Relaxed structures from a DFT study of these cases:
- an O vacancy with added S near the interface of monoclinic HfO2(001) on amorphous SiO2
- an O vacancy near the interface of monoclinic HfO2(001) on amorphous SiO2

They can include metastable forms and reference structures, such as a clean host or a free molecule. Learned potentials proposed many of the starting structures, and made any amorphous part.

A periodic cell (Hf50O177SSi39, charge +4), relaxed in r2SCAN:
267
Lattice="11.4649 0 0 0.1224 11.5557 0 0 0 26.6217" pbc="T T T"
O 0.539 4.05 0.041
O 10.526 1.804 0.096
O 2.944 8.608 0.113
O 7.98 8.791 0.063
O 3.478 11.299 0.065
O 1.217 6.715 0.212
O 6.241 4.114 0.265
O 2.849 2.27 0.495
O 9.676 5.311 0.458
O 0.652 9.298 0.518
O 7.508 0.224 0.626
Hf 5.74 11.369 0.589
O 5.511 6.956 0.798
Hf 10.053 8.993 0.928
Hf 3.591 6.747 0.956
Hf 0.838 2.219 1.171
Hf 7.839 4.477 1.198
Hf 4.789 3.161 1.298
Hf 9.189 0.754 1.372
Hf 0.173 5.564 1.525
Hf 2.469 10.09 1.522
Hf 6.888 7.986 1.626
O 3.673 4.852 1.74
O 1.246 0.294 1.771
O 8.38 2.673 1.81
O 5.901 9.714 1.868
O 10.697 7.343 1.998
O 5.549 1.459 2.348
O 7.826 6.165 2.435
O 10.21 10.68 2.427
O 0.978 3.771 2.512
O 3.363 8.356 2.592
O 10.887 1.742 2.727
O 8.677 8.677 2.71
O 6.373 4.033 2.788
O 1.749 6.276 2.786
O 3.917 10.965 2.769
O 3.606 2.831 3.213
O 10.367 5.093 3.196
O 8.214 0.544 3.288
O 1.318 9.725 3.292
O 5.994 7.598 3.506
Hf 7.212 2.285 3.611
Hf 2.699 4.601 3.619
Hf 0.405 11.541 3.616
Hf 9.568 6.964 3.656
Hf 4.916 9.344 3.701
Hf 4.051 1.046 3.972
Hf 10.934 3.341 4.088
Hf 6.404 5.689 4.092
Hf 1.85 7.919 4.091
Hf 8.768 10.299 4.071
O 2.012 0.775 4.403
O 4.398 5.43 4.419
O 6.75 10.051 4.449
O 8.932 3 4.521
O 11.301 7.55 4.577
O 5.946 1.299 5.033
O 1.372 3.612 5.065
O 8.29 5.922 5.086
O 10.646 10.527 5.099
O 3.729 8.237 5.167
O 11.214 1.454 5.338
O 6.667 3.778 5.339
O 4.441 10.697 5.346
O 2.133 6.065 5.369
O 9.025 8.392 5.371
O 3.678 2.016 5.896
O 10.571 4.426 5.912
O 6.048 6.585 6.05
O 1.468 8.939 5.983
O 8.387 11.329 5.97
Hf 1.678 1.725 6.217
Hf 6.379 10.983 6.225
Hf 8.561 4.077 6.256
Hf 4.028 6.383 6.264
Hf 10.944 8.642 6.3
Hf 5.412 2.737 6.629
Hf 10.018 0.422 6.713
Hf 0.841 5.074 6.671
Hf 7.777 7.373 6.717
Hf 3.21 9.658 6.723
O 4.409 4.51 7.024
O 6.803 9.153 7.092
O 2.185 11.405 7.056
O 9.172 2.305 7.226
O 11.432 6.884 7.252
O 6.362 1.065 7.679
O 1.705 3.393 7.65
O 8.669 5.71 7.711
O 11.007 10.276 7.736
O 4.112 7.963 7.789
O 0.201 1.302 7.943
O 7.117 3.653 7.921
O 4.879 10.551 7.905
O 2.538 5.964 7.964
O 9.454 8.231 8.056
O 4.378 2.421 8.495
O 9.018 0.137 8.647
O 11.223 4.756 8.591
O 6.78 7.118 8.695
O 2.155 9.301 8.717
Hf 7.996 1.919 8.846
Hf 3.435 4.197 8.805
Hf 5.807 8.885 8.899
Hf 1.182 11.104 8.87
Hf 10.336 6.557 8.998
Hf 4.862 0.582 9.22
Hf 0.191 2.93 9.247
Hf 7.216 5.256 9.294
Hf 2.659 7.446 9.332
Hf 9.531 9.82 9.38
O 2.844 0.294 9.597
O 5.197 4.923 9.693
O 7.541 9.702 9.695
O 0.597 7.287 10.028
O 9.688 2.268 10.123
O 2.051 3.226 10.165
O 6.721 0.905 10.287
O 9.068 5.439 10.262
O 11.396 10.143 10.432
O 0.577 1.103 10.475
O 7.431 3.384 10.478
O 2.911 5.58 10.495
O 4.468 7.789 10.455
O 5.302 10.29 10.501
O 9.682 8.057 10.846
O 4.455 1.674 10.995
Hf 2.5 1.467 11.222
O 11.266 3.874 11.189
O 9.139 10.843 11.325
O 6.821 6.125 11.446
Hf 10.367 0.694 11.526
Hf 4.815 5.819 11.506
Hf 7.169 10.75 11.509
Hf 9.215 3.861 11.59
Hf 0.131 8.382 11.731
Hf 6.204 2.365 11.789
Hf 1.565 4.658 11.853
S 2.459 9.885 12.02
O 1.83 7.257 12.249
O 6.957 8.822 12.231
Hf 4.862 9.066 12.176
O 4.995 3.978 12.384
Hf 8.303 7.195 12.386
O 2.394 11.394 12.35
O 2.508 2.947 12.723
O 7.362 0.916 12.837
O 9.649 2.115 12.914
O 9.36 5.315 12.97
O 5.443 10.883 13.017
O 11.222 0.062 13.102
O 7.557 3.368 13.066
O 3.147 5.293 13.142
O 4.476 7.247 13.076
O 10.523 7.428 13.245
O 3.164 9.297 13.303
O 0.495 5.204 13.378
O 4.85 1.903 13.511
Si 3.912 3.366 13.5
Si 2.88 6.887 13.471
Si 8.215 2.035 13.742
Si 10.615 5.879 13.893
O 0.805 9.44 14.027
Si 4.908 0.388 14.199
O 7.925 7.131 14.291
Si 0.117 10.894 14.486
O 3.454 0.127 14.769
O 2.234 7.275 14.887
O 3.771 3.64 15.03
O 10.206 10.499 15.209
O 8.022 1.917 15.33
Si 1.5 8.653 15.345
O 5.975 0.402 15.377
O 10.502 5.511 15.444
O 0.985 0.125 15.484
Si 7.949 7.307 15.914
O 2.578 9.615 16.05
Si 2.6 11.232 15.973
O 0.183 8.51 16.241
Si 6.71 1.519 16.304
O 8.963 8.507 16.271
O 6.478 7.684 16.395
Si 10.272 9.385 16.421
O 5.763 2.824 16.527
Si 4.347 3.651 16.549
O 8.456 6.031 16.787
O 4.466 5.22 16.869
Si 9.99 5.555 17.02
O 2.966 0.334 17.331
O 3.197 2.957 17.427
O 4.26 7.824 17.568
O 7.061 0.798 17.69
Si 5.804 8.333 17.72
O 6.194 9.899 17.69
O 10.973 6.607 17.757
O 10.367 10.178 17.781
O 2.192 6.205 17.869
Si 3.803 6.293 17.911
O 10.048 4.248 17.995
Si 2.772 1.648 18.278
Si 6.874 11.038 18.642
O 1.232 1.665 18.721
Si 0.821 6.424 18.713
O 6.335 7.744 19.137
O 4.47 5.885 19.325
Si 9.908 10.55 19.284
O 8.289 10.617 19.307
O 3.795 1.579 19.496
O 10.499 0.386 19.633
Si 10.592 4.258 19.577
O 0.508 5.113 19.599
O 1.002 7.745 19.589
O 5.774 11.29 19.785
Si 0.21 1.433 19.971
Si 5.807 6.492 20.022
O 10.898 2.816 20.189
O 7.024 5.444 20.154
O 10.502 9.412 20.267
O 1.642 10.098 20.472
Si 4.659 0.738 20.567
O 9.519 4.942 20.562
Si 0.544 8.897 20.597
O 1.083 0.972 21.267
O 5.652 1.752 21.317
Si 8.099 5.023 21.297
O 5.328 6.874 21.524
O 3.691 11.519 21.501
Si 2.098 11.198 21.593
O 7.62 3.577 21.91
O 5.103 4.213 21.975
O 0.562 8.368 22.126
Si 6.135 2.986 22.218
O 8.167 6.17 22.472
Si 4.97 5.712 22.588
O 1.692 10.564 23.051
O 3.501 5.827 23.186
Si 0.771 9.264 23.447
O 6.045 2.398 23.745
O 5.993 5.817 23.843
Si 7.405 6.572 23.855
O 10.805 9.719 24.027
O 7.161 8.139 24.175
O 10.181 0.643 24.31
O 11.175 2.976 24.407
O 1.796 4.471 24.404
O 3.559 1.396 24.548
O 8.311 10.4 24.496
Si 3.26 5.085 24.601
O 1.415 8.354 24.614
O 10.849 5.539 24.722
Si 4.865 2.369 24.822
Si 9.841 10.727 24.8
O 4.245 3.843 24.981
Si 0.364 4.311 25.035
O 8.25 6.001 25.128
Si 11.106 1.591 25.179
Si 7.314 9.356 25.229
O 1.159 1.101 25.675
Si 9.747 6.211 25.684
O 5.981 10.135 25.685
O 3.465 6.126 25.768
Si 2.801 1.075 25.938
O 10.198 7.713 25.996
Si 1.443 8.192 26.198
O 5.296 1.767 26.301
O 10.002 10.753 26.436

A periodic cell (Hf50O177SSi39, charge +6), relaxed in HSE06:
267
Lattice="11.4649 0 0 0.1224 11.5557 0 0 0 26.6217" pbc="T T T"
O 0.53 4.063 0.013
O 2.898 8.624 0.039
O 10.507 1.814 0.08
O 7.971 8.853 0.097
O 3.443 11.304 0.072
O 1.19 6.735 0.172
O 6.15 4.122 0.281
O 0.619 9.3 0.441
O 2.805 2.267 0.495
O 9.669 5.291 0.542
O 7.459 0.243 0.648
Hf 5.697 11.378 0.597
O 5.504 6.982 0.728
Hf 3.588 6.778 0.848
Hf 10.041 9.004 0.925
Hf 0.806 2.221 1.147
Hf 7.767 4.476 1.18
Hf 4.721 3.167 1.317
Hf 9.15 0.766 1.361
Hf 0.148 5.583 1.506
Hf 2.404 10.074 1.48
Hf 6.863 7.986 1.612
O 3.622 4.897 1.727
O 1.187 0.28 1.768
O 8.322 2.673 1.805
O 5.862 9.704 1.872
O 10.723 7.389 2.081
O 5.494 1.46 2.382
O 7.787 6.154 2.445
O 10.156 10.678 2.444
O 0.92 3.775 2.497
O 3.287 8.346 2.55
O 10.847 1.738 2.715
O 8.642 8.652 2.711
O 6.334 4.023 2.792
O 1.671 6.263 2.8
O 3.855 10.941 2.768
O 3.526 2.815 3.18
O 10.328 5.092 3.19
O 8.177 0.534 3.302
O 1.224 9.683 3.253
O 5.909 7.552 3.459
Hf 7.158 2.26 3.604
Hf 2.647 4.597 3.564
Hf 0.351 11.521 3.583
Hf 9.523 6.936 3.658
Hf 4.854 9.31 3.659
Hf 4.008 1.033 3.95
Hf 10.848 3.342 4.055
Hf 6.356 5.67 4.08
Hf 1.776 7.893 4.064
Hf 8.69 10.267 4.063
O 1.959 0.767 4.371
O 4.355 5.34 4.432
O 8.878 3.014 4.507
O 6.69 9.992 4.456
O 11.244 7.383 4.772
O 5.894 1.254 5.043
O 1.295 3.591 5.066
O 8.218 5.899 5.108
O 3.654 8.182 5.138
O 10.591 10.46 5.165
O 11.139 1.408 5.332
O 8.965 8.366 5.349
O 4.404 10.662 5.333
O 6.62 3.724 5.358
O 2.079 6.014 5.357
O 3.625 2.033 5.866
O 10.508 4.446 5.908
O 1.394 8.979 5.905
O 5.974 6.57 6.024
O 8.314 11.25 5.963
Hf 1.623 1.739 6.14
Hf 3.987 6.264 6.236
Hf 6.314 10.922 6.232
Hf 8.498 4.043 6.258
Hf 10.884 8.668 6.287
Hf 5.369 2.671 6.642
Hf 0.836 4.945 6.645
Hf 3.173 9.605 6.64
Hf 9.903 0.412 6.716
Hf 7.703 7.339 6.709
O 2.204 11.454 6.99
O 4.441 4.447 7.106
O 6.687 9.092 7.143
O 9 2.215 7.152
O 6.223 0.974 7.7
O 1.651 3.306 7.655
O 2.5 5.715 7.839
O 8.603 5.667 7.759
O 0.333 7.121 7.799
O 3.904 7.846 7.798
O 0.092 1.286 7.947
O 9.383 8.13 7.916
O 10.932 10.244 7.88
O 7.046 3.609 7.957
O 4.733 10.454 7.978
O 2.039 9.327 8.449
O 11.098 4.633 8.508
O 8.841 0.062 8.604
O 4.34 2.354 8.574
O 6.663 7.022 8.7
Hf 1.211 11.178 8.668
Hf 7.876 1.847 8.848
Hf 3.372 4.098 8.831
Hf 2.096 7.356 8.889
Hf 5.628 8.751 8.939
Hf 10.185 6.421 9.037
Hf 4.723 0.509 9.284
Hf 11.454 2.857 9.299
Hf 7.058 5.163 9.349
Hf 9.343 9.708 9.272
O 2.681 0.391 9.647
O 5.072 4.867 9.799
O 7.454 9.517 9.752
O 9.531 2.44 9.906
O 6.603 0.821 10.344
O 1.899 3.054 10.269
O 8.906 5.384 10.363
O 2.777 5.534 10.43
O 10.122 8.117 10.409
O 7.245 3.295 10.53
O 0.345 6.177 10.539
O 5.266 10.245 10.547
O 0.279 0.792 10.627
O 4.548 7.769 10.599
O 1.62 8.36 10.679
S 1.531 9.829 10.993
O 4.262 1.458 11.182
O 11.146 3.613 11.335
O 9.246 10.716 11.29
Hf 2.268 1.368 11.419
Hf 4.561 5.851 11.54
Hf 7.178 10.642 11.513
Hf 9.092 3.714 11.557
O 6.59 5.997 11.634
Hf 1.392 4.655 11.735
Hf 6.058 2.259 11.842
O 2.748 10.198 11.779
O 0.303 9.804 11.922
Hf 11.424 7.534 11.962
Hf 10.607 0.213 12.162
Hf 4.657 9.118 12.17
O 6.806 8.783 12.349
O 4.856 3.899 12.446
O 2.433 2.94 12.795
Hf 7.838 7.021 12.784
O 7.283 0.706 12.881
O 1.648 7.686 12.948
O 9.65 1.76 12.993
O 7.551 3.11 13.04
O 1.002 0.555 13.115
O 9.079 5.096 13.085
O 2.905 5.468 13.073
O 0.184 5.599 13.109
O 5.288 10.785 13.149
O 4.285 7.449 13.236
O 9.914 7.34 13.336
Si 3.856 3.211 13.565
O 4.735 1.768 13.663
Si 8.189 1.797 13.752
Si 2.794 6.952 13.771
Si 10.273 5.77 13.945
O 1.796 9.848 14.342
Si 4.927 0.266 14.383
O 10.817 10.837 14.516
Si 0.985 11.24 14.499
O 7.61 6.897 14.645
O 3.762 3.757 15.027
O 3.729 11.414 15.146
O 8.147 1.796 15.343
O 2.514 7.418 15.295
O 6.107 0.376 15.431
O 9.006 9.003 15.396
O 10.402 5.352 15.465
Si 1.744 8.82 15.639
Si 10.369 9.755 15.815
O 1.28 0.37 15.885
O 0.142 8.697 15.855
Si 8.151 7.711 15.969
Si 6.805 1.559 16.309
O 5.917 2.911 16.299
Si 4.54 3.772 16.473
Si 2.801 11.259 16.481
O 4.76 5.333 16.75
O 6.826 8.116 16.686
O 2.497 9.688 16.779
O 9.072 6.856 16.965
Si 10.29 5.798 17.081
O 10.23 10.518 17.193
O 3.531 3.092 17.501
O 0.211 6.504 17.467
O 3.323 0.474 17.69
O 4.537 7.862 17.709
O 7.074 1.007 17.772
O 6.14 10.145 17.927
Si 4.219 6.285 17.969
Si 5.984 8.551 17.982
O 10.019 4.647 18.187
O 2.654 6.042 18.15
Si 3.086 1.892 18.479
O 1.521 1.973 18.783
Si 1.206 6.358 18.758
Si 10.096 10.702 18.834
Si 6.994 11.252 18.754
O 8.502 10.793 19.137
O 10.815 0.46 19.184
O 5.056 5.8 19.246
O 6.56 7.958 19.369
O 1.25 7.728 19.572
O 10.764 9.463 19.627
O 4.062 1.884 19.732
Si 10.691 4.39 19.701
O 0.651 5.154 19.665
Si 0.356 1.543 19.834
O 10.911 2.844 20.047
O 6.026 11.517 19.993
Si 6.141 6.593 20.14
O 7.411 5.648 20.359
Si 0.661 8.972 20.387
O 1.791 10.139 20.385
Si 4.81 0.873 20.754
O 9.795 4.97 20.902
O 1.093 0.98 21.171
O 3.615 0.044 21.494
Si 2.148 11.239 21.534
Si 8.337 5.082 21.557
O 5.423 6.905 21.556
O 5.776 1.744 21.676
O 0.389 8.567 21.939
O 5.267 4.253 21.973
O 7.771 3.635 22.084
Si 6.282 3.069 22.401
Si 5.023 5.73 22.583
O 8.313 6.171 22.775
O 1.681 10.59 22.968
O 3.517 5.785 23.085
Si 0.708 9.319 23.337
O 5.964 5.841 23.899
O 6.131 2.608 23.966
Si 7.372 6.575 24.032
O 10.776 9.763 24.007
O 10.147 0.669 24.313
O 1.681 4.664 24.33
O 7.14 8.146 24.27
O 11.212 2.968 24.378
Si 3.195 5.129 24.522
O 1.339 8.367 24.506
O 8.28 10.427 24.502
O 3.587 1.398 24.559
O 10.674 5.475 24.742
Si 9.812 10.753 24.794
Si 4.838 2.434 24.881
O 4.088 3.85 24.99
Si 0.307 4.338 25.014
Si 11.098 1.6 25.164
Si 7.295 9.4 25.264
O 8.103 6.005 25.39
O 1.146 1.102 25.669
O 3.443 6.195 25.662
O 5.951 10.162 25.702
Si 9.668 6.178 25.768
Si 2.79 1.079 25.928
O 10.15 7.67 26.052
Si 1.403 8.198 26.099
O 5.226 1.791 26.36
O 9.968 10.767 26.437

A periodic cell (Hf50O177SSi39, charge +5, net moment 1 μB), relaxed in HSE06:
267
Lattice="11.4649 0 0 0.1224 11.5557 0 0 0 26.6217" pbc="T T T"
O 0.557 4.044 0.035
O 7.988 8.775 0.045
O 10.541 1.793 0.097
O 2.948 8.608 0.118
O 3.489 11.297 0.077
O 1.24 6.718 0.227
O 6.236 4.094 0.278
O 2.856 2.265 0.496
O 9.674 5.291 0.454
O 0.656 9.291 0.522
Hf 5.753 11.345 0.545
O 7.507 0.222 0.623
O 5.515 6.951 0.784
Hf 3.597 6.741 0.927
Hf 10.058 8.98 0.914
Hf 0.847 2.211 1.168
Hf 7.833 4.465 1.197
Hf 4.779 3.151 1.304
Hf 9.189 0.747 1.367
Hf 0.168 5.559 1.516
Hf 2.467 10.082 1.528
Hf 6.881 7.988 1.609
O 1.254 0.29 1.788
O 8.376 2.663 1.818
O 3.674 4.856 1.754
O 5.883 9.71 1.861
O 10.691 7.333 2.002
O 5.536 1.461 2.366
O 7.814 6.162 2.427
O 10.203 10.674 2.432
O 0.96 3.767 2.511
O 3.346 8.344 2.598
O 10.892 1.729 2.729
O 8.671 8.669 2.695
O 6.378 4.024 2.793
O 1.724 6.259 2.803
O 3.898 10.945 2.799
O 3.571 2.811 3.199
O 10.351 5.079 3.185
O 8.203 0.528 3.279
O 1.305 9.711 3.29
O 5.978 7.585 3.487
Hf 7.199 2.263 3.597
Hf 2.683 4.589 3.608
Hf 9.552 6.947 3.636
Hf 0.398 11.524 3.609
Hf 4.903 9.327 3.695
Hf 4.034 1.038 3.971
Hf 10.916 3.332 4.08
Hf 6.383 5.681 4.08
Hf 1.831 7.905 4.086
Hf 8.755 10.286 4.059
O 2.001 0.746 4.432
O 4.381 5.405 4.436
O 8.919 2.978 4.531
O 6.738 10.034 4.455
O 11.284 7.543 4.579
O 5.924 1.285 5.044
O 1.347 3.597 5.072
O 8.262 5.911 5.079
O 10.625 10.515 5.107
O 3.707 8.221 5.175
O 6.653 3.759 5.341
O 11.208 1.44 5.351
O 2.117 6.047 5.375
O 9.007 8.376 5.353
O 4.436 10.67 5.366
O 3.661 2.025 5.885
O 10.547 4.426 5.894
O 6.025 6.588 6.036
O 1.454 8.936 5.989
O 8.373 11.331 5.956
Hf 1.669 1.713 6.213
Hf 8.544 4.068 6.239
Hf 6.371 10.975 6.214
Hf 4.01 6.372 6.253
Hf 10.928 8.63 6.281
Hf 5.398 2.725 6.625
Hf 10.001 0.414 6.706
Hf 0.816 5.058 6.661
Hf 7.751 7.371 6.693
Hf 3.198 9.642 6.725
O 4.413 4.504 7.051
O 6.784 9.149 7.106
O 2.193 11.399 7.108
O 9.176 2.309 7.249
O 11.396 6.859 7.244
O 6.337 1.059 7.693
O 1.672 3.383 7.663
O 8.618 5.709 7.7
O 4.089 7.956 7.807
O 10.99 10.27 7.75
O 7.091 3.634 7.92
O 4.867 10.54 7.931
O 0.189 1.271 7.971
O 2.523 5.949 7.963
O 9.426 8.234 8.019
O 4.321 2.382 8.491
O 8.975 0.116 8.615
O 11.156 4.703 8.577
O 6.74 7.105 8.688
O 2.123 9.265 8.737
Hf 7.982 1.902 8.829
Hf 3.405 4.182 8.781
Hf 10.262 6.519 8.943
Hf 5.788 8.87 8.891
Hf 1.167 11.066 8.875
Hf 4.85 0.572 9.225
Hf 0.137 2.9 9.242
Hf 7.145 5.239 9.287
Hf 2.628 7.425 9.342
Hf 9.505 9.814 9.35
O 2.838 0.218 9.678
O 5.135 4.891 9.741
O 7.518 9.717 9.712
O 0.549 7.169 10.008
O 9.663 2.224 10.153
O 2.019 3.194 10.166
O 9.001 5.409 10.235
O 6.698 0.894 10.3
O 11.406 10.018 10.435
O 0.553 1.036 10.529
O 7.413 3.363 10.46
O 2.842 5.558 10.497
O 4.431 7.792 10.49
O 5.276 10.267 10.552
O 9.618 7.981 10.741
O 4.454 1.68 11.008
Hf 2.502 1.493 11.175
O 11.255 3.811 11.207
O 9.183 10.858 11.313
O 6.742 6.115 11.432
Hf 4.729 5.811 11.544
Hf 7.212 10.786 11.507
Hf 10.363 0.736 11.644
Hf 9.202 3.856 11.559
Hf 11.48 8.299 11.595
Hf 6.213 2.386 11.783
Hf 1.573 4.58 11.847
O 1.9 7.65 12.188
O 6.99 8.83 12.228
Hf 4.98 9.039 12.186
S 2.339 10.175 12.315
O 4.949 3.962 12.431
Hf 8.242 7.135 12.359
O 2.256 0.087 12.63
O 7.431 0.97 12.82
O 2.537 2.933 12.756
O 9.376 5.336 12.899
O 9.674 2.201 12.959
O 7.553 3.407 13.044
O 3.054 5.453 13.035
O 4.435 7.327 13.101
O 5.574 10.861 13.059
O 0.509 5.481 13.194
O 10.402 7.514 13.216
O 11.152 0.108 13.264
O 3.289 9.549 13.299
Si 2.81 7.02 13.409
O 4.915 1.839 13.54
Si 3.965 3.218 13.533
Si 8.232 2.107 13.76
Si 10.591 5.959 13.822
O 7.746 6.972 14.214
O 0.882 9.601 14.198
Si 5.048 0.337 14.262
Si 0.178 11.034 14.68
O 2.225 7.406 14.849
O 3.628 0.096 14.894
O 3.802 3.698 14.999
O 8.074 2.017 15.347
O 10.516 5.451 15.33
O 6.149 0.415 15.392
Si 1.553 8.749 15.47
O 10.34 10.678 15.532
O 1.151 0.272 15.554
Si 7.99 7.291 15.796
O 9.169 8.393 15.752
Si 2.725 11.289 16.084
O 2.658 9.675 16.169
Si 6.784 1.582 16.336
O 6.633 7.824 16.417
O 0.273 8.617 16.406
Si 10.261 9.32 16.449
O 5.791 2.863 16.485
Si 4.391 3.714 16.526
O 8.511 6.06 16.715
O 4.494 5.281 16.835
Si 10.021 5.511 16.924
O 3.107 0.397 17.429
O 3.254 3.018 17.404
O 11.075 6.51 17.613
O 4.388 7.86 17.575
O 7.099 0.885 17.736
Si 5.927 8.383 17.763
O 6.313 9.949 17.768
O 10.004 4.217 17.906
O 2.269 6.291 17.939
Si 3.881 6.346 17.92
O 9.858 9.68 17.92
Si 2.825 1.748 18.304
O 1.261 1.743 18.627
Si 0.827 6.36 18.689
Si 6.88 11.145 18.717
O 10.615 0.245 19.21
O 6.44 7.746 19.159
O 4.565 5.892 19.303
Si 9.817 10.485 19.319
Si 10.565 4.173 19.482
O 0.508 4.989 19.481
O 8.246 10.821 19.524
O 3.759 1.758 19.589
O 0.791 7.648 19.623
O 5.669 11.392 19.73
Si 0.179 1.353 19.776
O 10.781 2.682 20.02
Si 5.887 6.491 20.024
O 7.079 5.422 20.15
O 10.477 9.5 20.412
O 9.552 4.866 20.524
O 1.659 9.956 20.456
Si 4.596 0.806 20.591
Si 0.484 8.838 20.637
O 0.971 0.847 21.101
Si 8.146 4.973 21.286
O 5.629 1.722 21.4
O 3.611 11.535 21.45
O 5.38 6.866 21.514
Si 2.037 11.135 21.518
O 7.648 3.534 21.899
O 5.15 4.209 21.975
Si 6.161 2.974 22.243
O 0.529 8.312 22.163
O 8.219 6.119 22.461
Si 5.007 5.708 22.577
O 1.632 10.557 22.996
O 3.534 5.817 23.165
Si 0.751 9.25 23.448
O 6.078 2.417 23.782
O 6.026 5.825 23.83
Si 7.447 6.555 23.828
O 10.795 9.701 24.05
O 7.221 8.127 24.138
O 10.2 0.635 24.317
O 11.204 2.96 24.406
O 1.805 4.481 24.382
O 8.312 10.41 24.493
O 3.577 1.389 24.554
Si 3.273 5.081 24.576
O 1.428 8.376 24.623
O 10.862 5.52 24.725
Si 4.875 2.37 24.828
Si 9.841 10.727 24.802
O 4.243 3.837 24.976
Si 0.385 4.3 25.028
O 8.269 5.988 25.114
Si 11.125 1.581 25.182
Si 7.335 9.336 25.202
O 1.175 1.097 25.689
O 3.469 6.119 25.748
Si 9.758 6.188 25.68
O 5.993 10.098 25.664
Si 2.82 1.071 25.943
O 10.215 7.682 26.01
Si 1.449 8.192 26.201
O 5.289 1.758 26.31
O 9.995 10.748 26.439
